PBEsol gives V_O defect in a stack of m-HfO2(010) sandwiched between TiN(001) electrodes, with added O at an areal density of 7.5 nm⁻² (interface #1, 1.6 Å from the electrode's outermost atomic layer, first shell of 1 Hf and 1 Ti, 9.4×10¹³/cm²) (remark: one site in one model; only metastable here) a number of Bader electrons that the electrode gains from the defect of 0.83.